Simulation summary

H-covered Si(110) surface, apart from the reacting sites, reaction SiH3CH3(g) → SiH2CH3* + H* (dissociative adsorption) at two bonded surface atoms (bare Ge and bare Ge), 1.25 nm² cell by r²SCAN+rVV10 -> Si-Ge bond length of the newly formed bond in the product 2.39 Å, H-Ge bond length of the newly formed bond in the product 1.54 Å
H-covered Ge(110) surface, apart from the reacting sites, reaction SiHCl3(g) → SiHCl2* + Cl* (dissociative adsorption) at two bonded surface atoms (bare Ge and bare Ge), 1.36 nm² cell by r²SCAN+rVV10 -> Si-Ge bond length of the newly formed bond in the product 2.40 Å, Cl-Ge bond length of the newly formed bond in the product 2.20 Å